perovskite-type SrZrO3 with 2 Ga on the Zr sublattice and 1 vacancy on the O sublattice per 8 formula units, minimum-energy configuration among those tried, full stress relaxation, space group 38, pseudocubic axes a ≤ b ≤ c
functional: GGA-PBEsol
remark: the same calculation in r2SCAN+rVV10 missed its lab check; the cell is polar, so this may be a frozen ferroelectric's response; its symmetry isn't settled
soft-mode frequency along a: 66 cm-1
soft-mode frequency along b: 66 cm-1
soft-mode frequency along c: 93 cm-1
soft-mode share of the ionic permittivity along a: 0.15
soft-mode share of the ionic permittivity along b: 0.15
soft-mode share of the ionic permittivity along c: 0.13

gaseous Pt(CO)2(PH3), name: dicarbonyl(phosphine)platinum
functional: binary-encounter-Bethe (BEB) theory on G0W0 levels//ωB97X-D3(BJ)
remark: not checked against measurements
electron-impact ionization rate coefficient (Maxwellian electrons, kT = 2 eV): 8.4e-16 m³/s
electron-impact ionization rate coefficient (Maxwellian electrons, kT = 3 eV): 5.4e-15 m³/s
electron-impact ionization rate coefficient (Maxwellian electrons, kT = 5 eV): 2.9e-14 m³/s
electron-impact ionization rate coefficient (Maxwellian electrons, kT = 10 eV): 1.4e-13 m³/s

lanthanum-doped HfO2 in the polar Pca2_1 phase, La on 6.25% of cation sites with compensating V_O on 1.56% of O sites, (111)-oriented film at -1% epitaxial strain, biaxial, one Hf30La2O63 special quasirandom structure, uniform switching in which polar layers become spacers and vice versa
functional: LDA
remark: not checked against measurements
switching barrier: 61.3 meV per formula unit
energy of the reversed state relative to the start, with the dopants left in place: 32.3 meV per formula unit
spontaneous polarization (half the charge switched along c): 53.1 μC/cm²

Co/1T-ZrS2 monolayer (single adatom)
functional: r²SCAN+rVV10
distance to the nearest S atom (at its lowest site): 2.17 Å
height above the clean surface's outermost atom (at its lowest site): 0.40 Å
Bader charge (at its lowest site): 0.43 e
magnitude of its Hirshfeld spin moment (at its lowest site): 1.37 μB

SiOCN (amorphous, 11 at% H, model formula Si40O40N18C10H14), reaction Si-C + CH3OH → Si-OCH3 + H-C of one molecule with one Si-C bond, one typical site, d(Si–C) = 1.86 Å, ∠Si–C–X = 109°, 110° and 112° to this bond, attacked Si coordination 2 O + 1 N + 1 C, leaving C coordination 2 H + 2 Si
functional: r²SCAN+rVV10
remark: this method missed its lab check on reaction energies; the glass is a bond-switching model; other bonds change too
free energy of reaction (each gas at 1 bar, 25 °C): 2.04 eV
free energy of reaction (each gas at 1 bar, 400 °C): 2.78 eV
free energy of reaction (each gas at 1 bar, 900 °C): 3.73 eV

monoclinic O2Zr (P21/c, #14), Ge-Ti pair (Ge_Zr–Ti_Zr), charge +1, spin 1/2, about C1 symmetry, nucleus: Zr with 7 O at 2.02 to 2.32 Å, 2.23 Å from the atom with the most spin
functional: DD-PBE0 on HSE06 geometries
remark: a lower, rearranged state exists
quadrupole coupling eQVzz/h of ⁹¹Zr: -29.5 MHz
net spin on the atom (in its Voronoi cell): -0.006 electrons

SiH2I adsorbed on Si-terminated MnP-type RhSi(011) (axes b < a < c) precovered with 4.4 CH2CHCH2 per nm², 1.58 nm² surface supercell
functional: rev-vdW-DF2
remark: the layer rearranges into a higher form than its reference, and a lower one may exist
shortest bond from adsorbate Si to surface Rh: 2.32 Å
shortest bond from adsorbate H to surface Rh: 1.73 Å
longest Si-H bond length within the adsorbate: 1.69 Å
Si-I bond length within the adsorbate: 2.56 Å

(0001)-oriented β-Si3N4 with surface concentrations of 6.0 × 10¹⁴ NH2/cm² and 6.0 × 10¹⁴ NH/cm², N atom (in C6H20N4Ta; bonded to 2 C and Ta; one of 3 alike) of the adsorbed product of the step N-Ta(NMe2)4* + NH3 → N-Ta(NH2)(NMe2)3* + HNMe2 (earlier: Ta(NMe2)5 binds at N-H and loses NMe2 as HNMe2), areal coverage of 0.67 per square nanometer
functional: PBEsol ΔSCF on r²SCAN+rVV10 geometries
remark: not checked against measurements; the product may have lower forms
core-level N 1s binding-energy shift (relative to N bonded to 2 C and Ta in gaseous Ta(NMe2)5, a mean over 5 such atoms): -0.89 eV